manganese diboride (MnB2) in P6/mmm by LDA (remark: not the ground state) → DOS near E_F (about ±0.2 eV) 0.341 states/eV per atom, ⟨v_F⟩ 4.681 10⁵ m/s, spin polarisation near the Fermi level -2.35 %, maximum local spin moment 1.641 μ_B [measured: ordered moment = 2.6 μB (for Mn, 77 K)]
aluminium(I) iodide (AlI) in C2/m by rev-vdW-DF2 → D_calc 4.074 g/cm3, nearest-neighbor distance averaged over all atoms 2.774 angstrom, cell length a 14.02 angstrom, unit-cell edge length b 3.888 angstrom, length of lattice vector c 18.84 angstrom, β angle of the conventional unit cell 102.2 deg
InBN2 in Pmma by rev-vdW-DF2 (remark: doubtful) → hole effective mass (harmonic mean over directions) 0.732 m_e
ordered Mg0.25Cd0.25Zn0.5O in Amm2, -1.6% uniaxial strain parallel to [010] by PBEsol → cell length a 3.343 angstrom, unit-cell edge length b 7.728 angstrom, length of lattice vector c 8.282 angstrom, D_calc 5.145 g/cm3, nearest-neighbor distance averaged over all atoms 1.987 angstrom, shortest center-to-vertex distance in the Cd coordination polyhedron 2.119 angstrom
ordered Ta1.5Nb0.5O5 in Pm, (010) biaxial strain, ε = -2.4% by PBE → maximum distance from Nb to its first-shell neighbors 2.184 angstrom, lattice strain perpendicular to the (010) planes 0.303 %
Bi2 S1 Te2, two-dimensional crystal by GLLB-SC → calculated direct gap E_g,dir 2.155 eV
Ag1 Au1 Te1 in Cmcm by PBEsol (remark: doubtful; without LO-TO splitting) → ω_max(Γ) 191 cm-1
ordered Sn0.25Si0.25Ge0.5 in P3m1, (0001) biaxial strain, ε = -0.75% by PBEsol → lattice strain perpendicular to the (0001) planes 0.284 %
ordered Zn0.5Hg0.5Se0.75Te0.25 in Pm, +1.2% uniaxial strain parallel to [100] by LDA → ΔE vs. the undeformed cell 0.866 meV atom⁻¹, tension-positive uniaxial stress 0.863 GPa
Cd3Al2Pb3C2 in P-6m2, at 3 GPa by PBEsol → DOS near E_F (about ±0.2 eV) 0.407 states/eV per atom
Ge1 Sb1 Sc1 Te4 in F222, I-4m2-ordered by PET-OMat-S (machine-learned potential) → energy difference ΔE with respect to the F222 ordered configuration 41.72 meV atom⁻¹
Ba1 O3 Sr2 in P-3m1, P-3m1 ordering, 33% unlike pairs by PBE → calculated E_g 2.67 eV